Simulation summary

orthorhombic V$_{11}$Cu (space group Immm, #71) | DFT-PBEsol (remark: without LO-TO splitting) | top optical phonon: 301 cm⁻¹
LiScHf2O6 (space group R3) | DFT-PBEsol (remark: without LO-TO splitting) | top optical phonon: 768 cm⁻¹
trigonal B$_6$PN$_3$Sb$_2$ (space group P3m1, #156) | DFT-PBEsol (remark: without LO-TO splitting) | top optical phonon: 1135 cm⁻¹
rhombohedral In$_3$Al$_5$PAs$_7$ (space group R3m, #160) | MACE-MPA-0 (machine-learned potential) (remark: without LO-TO splitting) | top optical phonon: 354 cm⁻¹
tetragonal CaCuOSe (space group P4/nmm, #129) | SevenNet-0 (machine-learned potential) (remark: without LO-TO splitting) | top optical phonon: 475 cm⁻¹
B2 CoAl (space group Pm-3m) | DFT-PBEsol (remark: without LO-TO splitting) | top optical phonon: 343 cm⁻¹
tetragonal CuTlTe$_2$ (space group I$\bar{4}$2d, #122) | SevenNet-0 (machine-learned potential) (remark: without LO-TO splitting) | top optical phonon: 176 cm⁻¹
tetragonal PtNi$_2$Cu$_2$Al$_5$ (space group P4mm, #99) | DFT-PBEsol (remark: without LO-TO splitting) | top optical phonon: 370 cm⁻¹
rhombohedral AgMnSe$_2$ (space group R3m, #160) | SevenNet-l3i5 (machine-learned potential) (remark: without LO-TO splitting) | top optical phonon: 202 cm⁻¹
rhombohedral HgCdSTe (space group R3m, #160), +2% biaxial strain in the (0001) plane | rev-vdW-DF2 (remark: without LO-TO splitting) | top optical phonon: 244 cm⁻¹
tetragonal Zn$_7$STe$_6$ (space group I$\bar{4}$m2, #119) | Stillinger-Weber (force field) (remark: without LO-TO splitting) | top optical phonon: 402 cm⁻¹
monoclinic tetrafluoromethane (space group C2/c, #15), at 4 GPa | HSE06+D3 (remark: without LO-TO splitting) | top optical phonon: 1356 cm⁻¹
MnAl6Pb2 (space group P-62m) | DFT-PBEsol (remark: without LO-TO splitting) | top optical phonon: 327 cm⁻¹
Co2PtNi (space group Pmmm) | PET-OMat-S (machine-learned potential) (remark: without LO-TO splitting) | top optical phonon: 238 cm⁻¹
cubic Cs$_2$PbF$_6$ (space group Fm$\bar{3}$m, #225), on the lattice of Cs2SnF6 | DFT-r2SCAN (remark: without LO-TO splitting) | top optical phonon: 506 cm⁻¹
trigonal Eu$_2$Ni$_3$ (space group P$\bar{3}$m1, #164) | SevenNet-l3i5 (machine-learned potential) (remark: doubtful: it relaxed to a cell whose proportions differ from the given one's by over 8%; without LO-TO splitting) | top optical phonon: 291 cm⁻¹
Ca3MgC4N8 (space group R-3m) | PET-MAD-S 1.6 (machine-learned potential) (remark: without LO-TO splitting) | top optical phonon: 2007 cm⁻¹
hexagonal CrV$_3$C$_2$N$_2$ (space group P$\bar{6}$m2, #187) | MACE-MPA-0 (machine-learned potential) (remark: without LO-TO splitting) | top optical phonon: 573 cm⁻¹
tetragonal Pb$_2$Ca$_2$Sb$_2$Se (space group I4/mmm, #139) | SevenNet-0 (machine-learned potential) (remark: doubtful: it relaxed to a cell whose proportions differ from the given one's by over 8%; without LO-TO splitting) | top optical phonon: 300 cm⁻¹
Al3Ga3N5As (space group P3m1) | SevenNet-0 (machine-learned potential) (remark: without LO-TO splitting) | top optical phonon: 747 cm⁻¹
cubic Nb$_6$FePd (space group Pm$\bar{3}$, #200) | PET-OMat-S (machine-learned potential) (remark: without LO-TO splitting) | top optical phonon: 283 cm⁻¹
rhombohedral dimanganese trioxide (space group R$\bar{3}$, #148), -3% biaxial strain in the (0001) plane | DFT-PBEsol (remark: without LO-TO splitting) | top optical phonon: 674 cm⁻¹
trigonal HfSn$_4$Se$_{10}$ (space group P$\bar{3}$m1, #164) | SevenNet-l3i5+D3(BJ) (machine-learned potential) (remark: without LO-TO splitting) | top optical phonon: 226 cm⁻¹
Cu2InAlO4 (space group P2/m), at 4.5 GPa | DFT-PBEsol (remark: without LO-TO splitting) | top optical phonon: 726 cm⁻¹
Mg2Hg5S5Se2 (space group Cm) | PET-OMat-S (machine-learned potential) (remark: without LO-TO splitting) | top optical phonon: 320 cm⁻¹
orthorhombic HfTa$_3$SiC$_2$ (space group Cmcm, #63) | MACE-MPA-0 (machine-learned potential) (remark: without LO-TO splitting) | top optical phonon: 683 cm⁻¹
hexagonal Ga$_2$TeSe (space group P6$_3$mc, #186) | rev-vdW-DF2 (remark: without LO-TO splitting) | top optical phonon: 283 cm⁻¹
tetragonal copper thiophosphate (space group I$\bar{4}$2m, #121) | PET-OMat-S (machine-learned potential) (remark: without LO-TO splitting) | top optical phonon: 442 cm⁻¹ [experimental value: Cu3PS4 (Pmn21): highest zone-centre phonon = 539 cm⁻¹ (298 K, A' mode, IR and Raman)]
triclinic Sr$_2$Se$_3$ (space group P$\bar{1}$, #2) | DFT (LDA) (remark: without LO-TO splitting) | top optical phonon: 174 cm⁻¹
tetragonal HfMoNb (space group I4mm, #107) | PET-OMAD-S (machine-learned potential) (remark: without LO-TO splitting) | top optical phonon: 229 cm⁻¹
Na2LaYS4 (space group I-4m2) | DFT-PBEsol (remark: without LO-TO splitting) | top optical phonon: 258 cm⁻¹
carbon tetrabromide phase II | rev-vdW-DF2 (remark: without LO-TO splitting) | top optical phonon: 613 cm⁻¹